Calculated properties

compound, space group, system, functional, remark, result
rhombohedral Ir3Pt(11-20) slab, "R-3m, rhombohedral", d_slab = 6.8 Å, LDA, -, mean density of states in a window of roughly ±0.2 eV centred on EF 1.429 states/eV per atom
YSc3Ni4, R-3m, "(10-10) surface, 6.4 Å film", r2SCAN+rVV10, -, mean density of states in a window of roughly ±0.2 eV centred on EF 0.777 states/eV per atom
TiTa2Ru4Al, R-3m, -, WC, -, mean density of states in a window of roughly ±0.2 eV centred on EF 0.465 states/eV per atom
tetragonal Y3Ru2Zn(110) slab, "P4/mmm, tetragonal", d_slab = 9.6 Å, GAM, doubtful, mean density of states in a window of roughly ±0.2 eV centred on EF 0.800 states/eV per atom
rhombohedral Sr2NiCu(11-20) slab, "R3m, rhombohedral", d_slab = 8.3 Å, WC, -, mean density of states in a window of roughly ±0.2 eV centred on EF 0.682 states/eV per atom
rhombohedral Mg6In8Ga(0001) slab, "R-3, rhombohedral", d_slab = 12.2 Å, OFR2, doubtful, mean density of states in a window of roughly ±0.2 eV centred on EF 0.355 states/eV per atom
orthorhombic TaW3Mo4, "Immm, orthorhombic", -, r²SCAN, -, mean density of states in a window of roughly ±0.2 eV centred on EF 0.454 states/eV per atom
hexagonal CuTiGe(11-20) slab, "P63mc, hexagonal", d_slab = 6.1 Å, PBEsol, -, mean density of states in a window of roughly ±0.2 eV centred on EF 0.812 states/eV per atom
FeSi2 (iron disilicide), -, "(110)-cut slab, thickness ≈ 8 Å, Co substituted for the outermost Fe", r²SCAN, -, mean density of states in a window of roughly ±0.2 eV centred on EF 0.727 states/eV per atom
tetragonal Ti4NbGa3(100) slab, "I4/mcm, tetragonal", d_slab = 10.1 Å, HSE06, -, mean density of states in a window of roughly ±0.2 eV centred on EF 0.309 states/eV per atom; spin polarisation of the electronic states near the Fermi level 17.97 %; maximum local spin moment 1.157 μ_B
NbPt, -, "(100) film, about 9 Å thick, with Ta for the outermost Nb", PBEsol+SOC, -, mean density of states in a window of roughly ±0.2 eV centred on EF 0.994 states/eV per atom
Sc3TeSe, P21/m, "(010) surface, 7.8 Å film", HSE06, -, mean density of states in a window of roughly ±0.2 eV centred on EF 0.483 states/eV per atom
Fe5Pt5Pd2, -, "(100) film, about 12 Å thick (on the ordered crystal's own axes), with Co for the outermost Fe", PBEsol, -, mean density of states in a window of roughly ±0.2 eV centred on EF 0.861 states/eV per atom; spin polarisation of the electronic states near the Fermi level -38.06 %; maximum local spin moment 3.131 μ_B
Y5InAl4, P4/mmm, -, SOGGA, -, mean density of states in a window of roughly ±0.2 eV centred on EF 0.382 states/eV per atom
monoclinic FePd2Ni6(100) slab, "C2/m, monoclinic", d_slab = 10.2 Å, MS-PBEl, -, mean density of states in a window of roughly ±0.2 eV centred on EF 0.870 states/eV per atom; spin polarisation of the electronic states near the Fermi level -62.29 %; maximum local spin moment 3.150 μ_B
tetragonal Co2ZnAl3, "P4/mmm, tetragonal", -, r2SCAN+rVV10, -, mean density of states in a window of roughly ±0.2 eV centred on EF 0.233 states/eV per atom; spin polarisation of the electronic states near the Fermi level 46.03 %; maximum local spin moment 0.784 μ_B